compound  space group  case  theory  remark  result
HfTaFe4  F-43m  -  MS-B86bl  -  density of states within about 0.4 eV of the Fermi energy 0.769 states/eV per atom; spin polarization near the Fermi level -23.68 %; largest local magnetic moment (spin contribution) 1.979 μB
L12 PdCu3  Pm-3m  Bi substituting for Pd, 1 in 8  AM05  -  density of states within about 0.4 eV of the Fermi energy 0.316 states/eV per atom
Sb2AsSe2  C2/m  -  rVV10  -  density of states within about 0.4 eV of the Fermi energy 0.097 states/eV per atom
1T-chromium ditelluride  -  H_i (q = 0), cell size N_atoms = 27  rev-vdW-DF2  -  density of states within about 0.4 eV of the Fermi energy 0.504 states/eV per atom; spin polarization near the Fermi level 45.62 %; largest local magnetic moment (spin contribution) 2.691 μB
Zr4Ru7Si6  Im-3m  Ti_Zr, 1/8 substitution  HSEsol  -  density of states within about 0.4 eV of the Fermi energy 0.320 states/eV per atom
Pd3Pt2NiGe3  Pm  -  TM  -  density of states within about 0.4 eV of the Fermi energy 0.270 states/eV per atom
paramontroseite vanadium(IV) oxide  -  Rh_V, 1/8 substitution  hybrid DFT (HSE06)  doubtful: the cell isn't fully relaxed  density of states within about 0.4 eV of the Fermi energy 0.001 states/eV per atom; net μ_spin per cell 6 μB; largest local magnetic moment (spin contribution) 0.888 μB
D022 TaPd3  I4/mmm  Be_Pd (site 2 of 2), 1/27 substitution  DFT (r2SCAN)  -  density of states within about 0.4 eV of the Fermi energy 0.391 states/eV per atom